rSCAN run on GaBAl₂N₂P₂ (Pm, No. 6) (remark: doubtful: it includes the strain energy of another functional's geometry) finished: formation energy = -0.6 eV per atom
SevenNet-l3i5 (machine-learned potential) run on Mg₄Ag₃Au (Im3̄m, No. 229) finished: formation energy = -0.3 eV per atom
DFT (PBEsol) run on In4GaBP3As3 (Cm) finished: formation energy = -0.1 eV per atom
PET-MAD-S 1.6 (machine-learned potential) run on PtSeTe (P3m1, No. 156), ultrathin sheet, 1-layer slab (remark: doubtful: it includes the strain energy of another functional's geometry) finished: formation energy = -0.4 eV per atom